{"formula": "reaction Rh(EtCp)(cod)* → Rh(EtCp)* + cod* on Rh(211) precovered with 11.2 H per nm²", "case": "1.78 nm² cell, cod: 1,5-cyclooctadiene", "xc": "optB88-vdW//rev-vdW-DF2", "remark": "the same calculation in rev-vdW-DF2 missed its lab check on clean surfaces' barriers; the barrier may be too high, as the path starts above the reactants' lowest state; a lower path, on which other bonds change too, may exist; the clean surface was searched harder than the layer; DFT didn't follow the whole path; the clean surface's value is doubtful; it binds differently on the clean surface", "transition-state energy relative to that on the clean surface, both referenced to the gas phase [eV]": 2.07}
{"formula": "SiO2 on Si0.75Ge0.25(001) strained to Si", "case": "Si atom (bonded to 4 O at 1.60 to 1.65 Å; 4.8 Å from the defect's centre; 3.0 Å into the amorphous SiO2 from the interface) at interstitial H (charge +1; 4.8 Å into the amorphous SiO2 from the interface) in a stack", "xc": "HSE06 ΔSCF", "remark": "atoms' shifts narrowly missed their lab check; one small model of the interface; the alloy is an ordered stand-in; the frozen core made Si's shifts 12% too large in test molecules", "ΔEB(Si 2p) relative to the same atom in the defect-free system [eV]": 0.70}
{"formula": "reaction SiH4* + F* → SiH3* + HF* on Si-terminated MnP-type RhSi(011) (axes b < a < c) precovered with 10.1 F per nm²", "case": "slab cell with a surface area of 1.58 nm²", "xc": "r²SCAN+rVV10//rev-vdW-DF2", "remark": "the same calculation in rev-vdW-DF2 missed its lab check on clean surfaces' barriers; the surface itself rearranges; the layer rearranges into a lower form than its reference; an adsorbed state may be short-lived; it may split as it lands; the layer has a lower arrangement that the search missed; the barrier may be too high, as the path starts above the reactants' lowest state; may include a further rebuilding of the surface", "ETS − EIS, with the reactants adsorbed separately as the initial state [eV]": 2.42}
{"formula": "hexagonal La2O3", "case": "Co(La), overall spin moment 4 μB when the defect charge is 0, 3 μB when it is -1", "xc": "HSE06 + one-dimensional multiphonon theory", "remark": "the host also self-traps holes; from an extrapolated curve; other routes probably dominate; such values missed their lab check badly, and real capture can be far faster", "σp (direct multiphonon, 300 K, q = -1) [cm²]": 5.3e-17, "σp (direct multiphonon, 150 K, q = -1) [cm²]": 3.6e-17, "σp (direct multiphonon, 450 K, q = -1) [cm²]": 8e-17, "hole trapping coefficient at 300 K via direct multiphonon emission, trap charge state -1 prior to capture [cm³/s]": 4.1e-10, "Ea(σp) near 300 K, q = -1 before capture [eV]": 0.03}
{"formula": "amorphous indium-gallium oxide (1:2 In:Ga)", "case": "O atom (bonded to 1 In and 2 Ga at 1.84 to 2.16 Å) (the higher in coupling of 2 such), pristine, quenched model 5", "xc": "LAK on r²SCAN geometries", "remark": "such values missed their lab check; a learned potential made the glass", "nuclear quadrupole coupling constant C_Q of ¹⁷O [MHz]": 5.75}
{"formula": "amorphous In-Ga-Zn oxide (In:Ga:Zn = 1:2:1)", "case": "O atom (of a hydroxyl; neighbours Ga at 1.89 Å (which has 5 O), Ga at 2.05 Å (5 O); H at 1.001 Å; 1.0 Å from the defect) at interstitial H (charge +1; as a hydroxyl; nearest metals Ga at 2.4 Å, Ga at 2.4 Å, Zn at 2.6 Å, Zn at 2.7 Å and In at 2.8 Å)", "xc": "LAK on r²SCAN geometries", "remark": "such values missed their lab check; a learned potential made the glass", "nuclear quadrupole coupling constant C_Q of ¹⁷O [MHz]": 4.86, "asymmetry parameter of the nuclear quadrupole interaction": 0.89}
{"formula": "baddeleyite (ZrO2)", "case": "Sr(Zr)–Ti(Zr), lowest formation energy configuration for each q", "xc": "r2SCAN", "remark": "the pair may not be bound; the supercell may bias an open shell's anisotropy; not checked against measurements", "strain derivative of the defect formation energy, dE_f/dε, for biaxial tension in the (001) plane, q = -3, EF at the VBM [meV/%]": -261, "dE_f/dε (uniaxial stress ∥ [100], tensile ε > 0, q = -3, EF = E_VBM) [meV/%]": -184}
{"formula": "amorphous In-Ga-Zn-O (In:Ga:Zn = 1:3:6)", "case": "O atom (bonded to 1 In and 3 Zn at 1.95 to 2.09 Å), pristine, quenched model 6", "xc": "LAK on r²SCAN geometries", "remark": "such values missed their lab check; a learned potential made the glass", "nuclear quadrupole coupling constant C_Q of ¹⁷O [MHz]": -2.70}
{"formula": "amorphous In-Ga-Zn-O (In:Ga:Zn = 2:1:3)", "case": "O atom (bonded to 1 In, 1 Ga and 2 Zn; 2.64 Å from the defect) at an O vacancy with two H 3.6 and 3.9 Å away (charge +2; as one H on metal and a hydroxyl; the missing O was bonded to 1 In and 3 Zn; the metals nearest to the vacant site are Zn at 1.7 Å, Zn at 2.2 Å, Zn at 2.2 Å, In at 2.5 Å and Zn at 3.0 Å)", "xc": "r2SCAN", "remark": "not checked against measurements; a learned potential made the glass; without the cell's charged background, about 0.2 eV higher per unit of positive charge; with the core hole its sign may differ", "O 1s XPS binding energy shift (initial-state approximation) referenced to the mean of all O sites in the defect-free film [eV]": 0.71, "ΔEB(O 1s, initial state) with respect to the same site in the defect-free cell [eV]": 0.39}
{"formula": "Si replacing Cu at the Σ5 [001](210) symmetrical tilt boundary of fcc Cu", "case": "30-site bicrystal (narrowest width 3.6 Å, GBs 12 Å apart) with one Si per 0.14 nm² of GB, stretched normal to the GB plane at 0 K with the lateral cell vectors frozen", "xc": "RPBE", "remark": "not checked against measurements", "last normal stress before it first gives way [GPa]": 9.3}
{"formula": "polar orthorhombic (Pca21) HfO2 with Si on 6.25% of the cation sites and Sn on 6.25% of the cation sites", "case": "stress-free, one quasi-random Hf28Si2Sn2O64 cell", "xc": "r²SCAN+rVV10", "remark": "not checked against measurements; the polar phase is strongly distorted", "average high-frequency dielectric constant ε∞": 4.58}
{"formula": "joint attack of aqueous HF and H3O⁺ on cluster-modeled low-k organosilicate (Si(CH3)F2-OSiH3) with Si-O bond rupture", "case": "associative reaction path, 1 M etchant as a preformed complex, 3 added explicit waters", "xc": "B3LYP-D4/C-PCM", "remark": "this method missed its lab check", "free energy rise between the two structures that determine the ωB97M-V barrier (25 °C) [kJ/mol]": 69.9}
{"formula": "alpha-quartz SiO2", "case": "C(Si)–Li(i), charge 0, spin 1/2, about C1 symmetry, nucleus: O with 1 C at 1.40 Å, 1 Si at 1.66 Å and 1 Li at 1.98 Å, 1.4 Å from the atom with the most spin", "xc": "HSE06", "isotropic ¹⁷O hyperfine constant A_iso [MHz]": -20.4, "¹⁷O anisotropic hfi parameter (A∥ − a)/2 [MHz]": -13.6, "¹⁷O quadrupolar coupling constant CQ [MHz]": -9.06, "nuclear quadrupole coupling asymmetry η": 0.59, "spin-up minus spin-down electron count in the atom's Voronoi cell [electrons]": 0.069, "l = 0 projected spin population in the atom's PAW sphere [electrons]": 0.002}
{"formula": "Nd-doped anatase TiO2 with 1 Nd on the Ti sublattice and 1 H at interstitial sites per 16 f.u.", "case": "min-energy config. found, stress = 0, SG Pm", "xc": "r²SCAN+rVV10", "remark": "not checked against measurements", "lattice constant along the shortest axis [angstrom]": 3.780, "intermediate lattice parameter [angstrom]": 3.793, "largest of the lattice constants a, b and c [angstrom]": 9.933, "volume per formula unit [Å3]": 35.60, "maximum deviation of the atoms from their ideal crystallographic positions [angstrom]": 0.68}
{"formula": "Zr-site Al near the a-ZrO2/a-Al2O3 interface", "case": "d = 2.7 Å from interface 1 into a-ZrO2, local coordination 8 × O", "xc": "HISS", "remark": "one site in one model; a metastable level in HSE06; not converged with the cell's size; the same calculation in HSE06 missed its lab check", "thermodynamic transition level ε(0/-1) relative to the valence band maximum of amorphous ZrO2 [eV]": 1.66}
{"formula": "antipolar orthorhombic (Pbca) Hf0.5Zr0.5O2 with Ca on 6.25% of the cation sites and compensating vacancies on 3.12% of the O sites", "case": "clamped to the polar phase's (001) plane at +2% biaxial strain, in its own lowest orientation, one quasi-random Hf15Zr15Ca2O62 cell", "xc": "r²SCAN+rVV10", "effective coordination number around Ca": 5.9, "mean Ca bond length [angstrom]": 2.332, "effective coordination number around Hf": 6.6, "mean Hf bond length [angstrom]": 2.133, "effective coordination number around Zr": 6.6, "mean Zr bond length [angstrom]": 2.155}
{"formula": "wurtzite AlN(0001) film sandwiched between two Pt(111) electrodes under short-circuit boundary conditions", "case": "8 cation planes thick, fcc Pt strained to fit the film, abrupt single-domain model, with 2/3 N added for each outermost cation at its top interface, polarized toward the top interface", "xc": "PBEsol on r²SCAN+rVV10 geometries", "remark": "the same calculation in HSE06 missed its lab check; an electrode reconstructed", "electron SBH at the interface on the tail side of the polarization vector [eV]": 3.00, "electron SBH at the interface on the head side of the polarization vector [eV]": 2.79, "hole barrier Φh at the interface with negative bound polarization charge [eV]": 1.22, "EF − EV at the interface that the polarisation points towards [eV]": 1.42}
{"formula": "breaking of the Ga-As bond in a cluster model of GaAs, Ga(OH)2(H2O)-AsH2, on reaction with HCl in the aqueous phase", "case": "3 additional explicit water molecules, 1 M preassociated etchant, direct pathway without an adduct, not the lowest pathway found", "xc": "LC-ωPBE-D3(BJ)/SMD//B3LYP-D4", "remark": "this method missed its lab check; the metal has fewer neighbors than in many solids, so may react far more easily than its film; the metal may hold too few waters; ωB97M-V's barriers on metals are below measured ones", "Gibbs free energy of activation ΔG‡ at 25 °C for the greatest climb from the reactants or any previously reached minimum [kJ/mol]": 80.3}
{"formula": "corundum (Al2O3)", "case": "Ca(Al)–La(Al), charge 0, spin 1/2, about C1 symmetry, nucleus: Al with 6 O at 1.86 to 1.99 Å, 1.86 Å from the atom with the most spin", "xc": "HSE06", "spin-up minus spin-down electron count in the atom's Voronoi cell [electrons]": -0.005, "l = 0 projected spin population in the atom's PAW sphere [electrons]": -0.001, "local p-channel spin population (PAW-sphere projection) [electrons]": -0.003, "d contribution to the site's PAW-sphere spin magnetisation [electrons]": -0.001}
{"formula": "monoclinic HfO2", "sg": "P21/c", "case": "Lu on Hf's site next to Si on Hf's site, charge 0, spin 1/2, about C1 symmetry, nucleus: O with 1 Si at 1.74 Å, 1 Hf at 2.24 Å and 1 Lu at 2.85 Å, 2.12 Å from the atom with the most spin", "xc": "DD-PBE0 on HSE06 geometries", "remark": "a lower, rearranged state exists", "isotropic ¹⁷O hyperfine constant A_iso [MHz]": -64.6, "¹⁷O anisotropic hfi parameter (A∥ − a)/2 [MHz]": -77.6, "¹⁷O quadrupolar coupling constant CQ [MHz]": 8.29, "spin-up minus spin-down electron count in the atom's Voronoi cell [electrons]": 0.477}
{"formula": "interstitial B diffusion along the Σ3 (112)[1-10] symmetric tilt boundary of CsCl-type RhAl", "xc": "PBEsol", "remark": "not checked against measurements", "barrier height for diffusive migration along [1-10] [eV]": 1.42, "barrier height for diffusive migration along [11-1] [eV]": 1.73, "minimum migration barrier over directions, relative to the bulk value [eV]": 0.86, "migration barrier in the easiest direction minus the bulk's, plus the segregation energy [eV]": -1.36}
{"formula": "CH3OH(ad) → CH3O(ad) + H(ad) on Cp/Mo(321) (Cp precoverage 2.4 × 10¹⁴ cm⁻²)", "case": "slab cell with a surface area of 1.67 nm²", "xc": "RPBE//rev-vdW-DF2", "remark": "the layer has a lower arrangement that the search missed; the clean surface's cell may differ in width", "transition-state energy relative to that on the clean surface, both referenced to the gas phase [eV]": 0.59}
{"formula": "amorphous In-Ga-Zn-O (In:Ga:Zn = 2:1:2)", "case": "In atom (bonded to 5 O; 3.87 Å from the defect) at interstitial H (charge +1; as a hydroxyl; nearest metals Ga at 2.4 Å, Zn at 2.4 Å, Ga at 2.9 Å, Zn at 3.0 Å and In at 3.3 Å)", "xc": "r2SCAN", "remark": "such values missed their lab check, which had only other elements; a learned potential made the glass", "¹¹⁵In NQCC (C_Q) [MHz]": 214, "asymmetry parameter of the nuclear quadrupole interaction": 0.14}
{"formula": "amorphous InGaZnO4 quenched at 270 K/ps", "case": "Zn atom (bonded to 4 O; 3.98 Å from the defect) at interstitial H (charge +1; as a hydroxyl; nearest metals Zn at 2.6 Å, In at 2.6 Å, In at 2.7 Å, Zn at 2.9 Å and Ga at 3.2 Å)", "xc": "HSE06 on r²SCAN geometries", "remark": "such values missed their lab check; a learned potential made the glass; includes a lasting rearrangement of the glass", "QCC C_Q for Zn-67 [MHz]": 25.4}